First-principles data

Sr3Gd4O9 in R3, neutral missing Gd atom (site 2 of 4), supercell size: 32 atoms, reference: pure elements by MACE-MPA-0 (machine-learned potential) → defect formation energy 10.21 eV
Sr2Pd3AgBi4 in P-4m2, neutral Ag interstitial, 30-atom cell, from the pure elements by r2SCAN+D3(BJ)-ATM+SOC (remark: doubtful: it includes the strain energy of another functional's geometry) → defect formation energy 0.80 eV
SrCaPb2Te4 in P2/m, neutral Te vacancy (next to 1 Ca, 3 Pb and 2 Sr), 32-atom cell, from the pure elements by r2SCAN+SOC (remark: doubtful: it includes the strain energy of another functional's geometry) → defect formation energy 2.90 eV
Ag2CuTiS4 in I-42m, neutral missing Ag atom, supercell size: 40 atoms, reference: pure elements by MACE-MPA-0 (machine-learned potential) → defect formation energy 1.11 eV
LiZnCl3, neutral missing Cl atom (2-fold site) in a sheet, supercell size: 40 atoms, reference: pure elements by r2SCAN+rVV10 → defect formation energy 3.99 eV
Ti5GeSi2 in Ama2, neutral Ti-on-Ge antisite, 32-atom cell, from the pure elements by HSE06 (remark: doubtful: it includes the strain energy of another functional's geometry) → defect formation energy 3.24 eV
La2Au3Zn4Ga in P-4m2, neutral Au-on-La antisite, 30-atom cell, from the pure elements by PBEsol → defect formation energy 3.00 eV
Zn7Al in C2/m, neutral missing Al atom, 32-atom supercell, Al-rich conditions by r2SCAN+D3(BJ) (remark: doubtful) → defect formation energy 0.23 eV